When a Ga atom (bonded to 4 O; 3.92 Å from the defect) at interstitial H (charge -1; as H on metal; nearest metals Zn at 1.7 Å, In at 2.2 Å, In at 2.2 Å, Ga at 2.9 Å and In at 3.3 Å) in low-density a-InGaZnO4 model with ρ = 4.75 g·cm⁻³ is calculated with LAK on r2SCAN geometries (remark: such values missed their lab check; a learned potential made the glass; usually not the lowest form at this charge; includes a lasting rearrangement of the glass), the quadrupole coupling C_Q of ⁷¹Ga is 12.6 MHz.